First-principles data

compound	case	method	remark	result
perovskite-type NdInO3	space group Pnma, zero stress, pseudocubic axes with a ≤ b ≤ c	PBEsol on r2SCAN+rVV10 geometries	not checked against measurements	site-averaged aa component of the Nd Born effective charge tensor 3.59 e; site-averaged b-axis Born effective charge of neodymium 4.17 e; mean Z*cc(Nd) 4.17 e; site-averaged aa component of the In Born effective charge tensor 3.34 e; site-averaged b-axis Born effective charge of indium 3.36 e; mean Z*cc(In) 3.36 e
anatase TiO2 with 2 Nd for Ti and 1 O vacancy in 16 formula units	lowest arrangement found, stress-free, space group P1, the ideal anatase cell's axes a ≤ b	PBEsol on r2SCAN+rVV10 geometries	not checked against measurements	site-averaged aa component of the Nd Born effective charge tensor 3.82 e; site-averaged b-axis Born effective charge of neodymium 4.32 e; mean Z*cc(Nd) 4.67 e; site-averaged aa component of the Ti Born effective charge tensor 5.82 e; site-averaged b-axis Born effective charge of titanium 6.14 e; mean Z*cc(Ti) 5.23 e